Simulation summary

* Mg2InSbO6 in R3: HSE06 theoretical bandgap energy 4.16 eV
* NaY2RuO6 in P21/c: r2SCAN theoretical bandgap energy 1.50 eV
* Mg2Ga2SeS4 in P-3m1: r2SCAN+rVV10 theoretical bandgap energy 0.89 eV
* Zr2PTe2 in R-3m: optB86b-vdW theoretical bandgap energy 0.00 eV
* Cr4SnS8 in F-43m: HSE06 theoretical bandgap energy 0.90 eV
* Sc4GaS3 in R-3m: r2SCAN theoretical bandgap energy 0.00 eV
* Ag2HgSnTe2S2 in C2: HSE06 theoretical bandgap energy 0.75 eV
* BaSrSm4O8 in Pmc21: HSE06 (remark: 4f levels left out) theoretical bandgap energy 4.74 eV
* K4ThO4 in P-1: r2SCAN theoretical bandgap energy 2.20 eV
* BaSr2Sn3O9 in C2: HSE06 theoretical bandgap energy 3.28 eV
* Cd2GeSiAs4 in I-4: r2SCAN theoretical bandgap energy 0.59 eV
* aluminum monotelluride (AlTe) in P63/mmc: HSE06+D3 theoretical bandgap energy 1.12 eV
* P4ON6 in Pnnm: HSE06 theoretical bandgap energy 6.04 eV
* AgAuTe in P21/c: HSE06 theoretical bandgap energy 0.00 eV
* Ba4OF6 in P42/nmc: DD-RSH-CAM with spin-orbit coupling theoretical bandgap energy 7.61 eV
* Zn4TeSe2S in I-42m: HSE06 theoretical bandgap energy 2.47 eV
* Al2MoO6 in P42/mnm: HSE06 theoretical bandgap energy 2.34 eV
* samarium(III) arsenate (SmAsO4) in I41/a: HSE06 (remark: 4f levels left out) theoretical bandgap energy 6.24 eV
* Ca2BiF in P21/c: DD-RSH-CAM with spin-orbit coupling theoretical bandgap energy 1.30 eV
* KCuS in Pnma: r2SCANh theoretical bandgap energy 2.68 eV
* Ba2Sc2(B2O5)(BO3)2 in C2/c: HSE06 theoretical bandgap energy 5.32 eV
* HgTl2O in R3m: HSE06 theoretical bandgap energy 0.96 eV
* Ag3PTe4 in Pmn21: HSE06 theoretical bandgap energy 0.64 eV
* Ba7ZrN6 in Pbcn: HSE06 theoretical bandgap energy 2.09 eV